{"formula": "GaP", "case": "substitutional S impurity at the P site next to H at an interstitial site (S(P)–H(i)), charge 0, C3v symmetry", "xc": "r²SCAN", "H-Ga bond distance at the defect in the 64-site cell with one k-point [Å]": 1.619, "average distance between the defect S and its 3 neighbouring Ga atoms in a supercell of 64 lattice sites sampled at a single k-point [Å]": 2.369, "total spin magnetic moment [Bohr magnetons]": 0}